Simulation summary

La3Pt2Au3 (Cmcm) by r2SCAN -> states at the Fermi level 0.49 per eV per atom
Pd3Pt2Au4 (C2/m) by r2SCAN -> states at the Fermi level 0.71 per eV per atom
Rh2Pt3 (I4/mmm) by r2SCAN -> states at the Fermi level 1.28 per eV per atom
CrTeS4 (P2/m) by r2SCAN+rVV10 -> states at the Fermi level 0.074 per eV per atom
Pt3Bi2Se2 (I2_13) by r2SCAN -> states at the Fermi level 0.22 per eV per atom
Ti4SnPN2 (P-6m2) by r2SCAN -> states at the Fermi level 0.53 per eV per atom
Pd2Pt4Cu3 (P3m1) by r2SCAN -> states at the Fermi level 0.84 per eV per atom
CaYNi2Si4 (Amm2) by r2SCAN -> states at the Fermi level 0.33 per eV per atom